{"compound": "CaAl₂Se₄", "space_group": "#82", "method": "r2SCAN+rVV10", "bulk modulus K [GPa]": 31}
{"compound": "Li5Ga2C12", "space_group": "P-3m1", "method": "r2SCAN+rVV10", "shear modulus of elasticity [GPa]": 83, "modulus of elasticity in tension [GPa]": 200}